First-principles data

When B on Si's site next to Ga on Si's site in diamond cubic Si (Fd-3m) (charge -1, spin 1/2, about C3v symmetry, nucleus: Si with 4 Si at 2.36 to 2.37 Å, 6.08 Å from the atom with the most spin, mean of 3 alike) is calculated with DD-PBE0 on HSE06 geometries (remark: probably depends on the cell's size; the isotropic part lacks core polarization), the ²⁹Si Fermi contact term is -4.13 MHz and the axial component b of the ²⁹Si hyperfine tensor (A∥ = a + 2b) is -3.10 MHz.
We ran rev-vdW-DF2 on the elementary step CH₂CH₂OH* + * → CH₂CHOH* + H* on Ni(111) (remark: this method missed its lab check) and found that its ETS − EIS, with the adsorbed reactant as initial state is 0.40 eV.
When a Ga–N defect pair (Gaᵢ–N_O) in monoclinic Ga₂O₃ (charge +2, Ga position with CN 4 and d(Ga–O) = 1.84–1.87 Å, plus O position with CN 3 and d(O–Ga) = 1.84–1.94 Å) is calculated with DFT-r2SCAN, the ⟨q_Bader⟩ over 2 O atoms at 4.6 Å from the defect centre is -1.30 e.
We ran PBEsol ΔSCF on r2SCAN+rVV10 geometries on a C atom (bonded to 3 H and Al; one of 2 alike) of intact adsorbed AlMe2(OiPr) on bare, unpassivated amorphous InGaZnO₄ (areal coverage of 0.86 per square nanometer) (remark: not checked against measurements; one small patch, and a learned potential made the glass) and found that its C 1s binding energy shift relative to C bonded to 3 H and Al in gas-phase AlMe2(OiPr) is -0.88 eV.
When gaseous Mo(CO)3(NH3)⁻ (doublet, anion of: amminetricarbonylmolybdenum) is calculated with ωB97X-D3(BJ), the highest spin population of a single coordinated CO from Hirshfeld analysis is 0.07 and the Hirshfeld spin population of the ammine ligand is 0.22.
We ran r2SCAN-D4//PBE0-D3(BJ) on the gas-phase reaction MoCl5(NCO) → MoCl5 + NCO (remark: not checked against measurements) and found that its bond-breaking enthalpy at 298 K is 195.0 kJ mol⁻¹.
When the band of the N-C stretch of CH3 bonded to N (mixed with the C-C stretch of CH3 bonded to C; the lower in wavenumber of 2 such; 2 modes per cell) at the reacting site before the step O-H* + O-Hf(NEtMe)3* → (O)2Hf(NEtMe)2* + HNEtMe (earlier: Hf(NEtMe)4 binds at O-H and loses NEtMe as HNEtMe) on amorphous SiO2 with 4.1 OH per nm² (1.5 nm² cell) is calculated with DFT-PBEsol (remark: not checked against measurements; one small patch, and a learned potential made the glass), the IR intensity per cell from the dynamic dipole normal to the surface is 26 km/mol.
When a free-standing (0001) film of 6 cation layers cut from hexagonal (P-3m1) La2O3 (indexed on a 3.9 × 3.9 × 6.1 Å cell, bare) is calculated with r2SCAN+rVV10 (remark: not checked against measurements; the k-mesh can miss a band edge), the ionization energy averaged over both surfaces is 5.72 eV, the χ (mean of both faces) is 1.33 eV and the computed band gap Eg (counting any surface states) is 4.39 eV.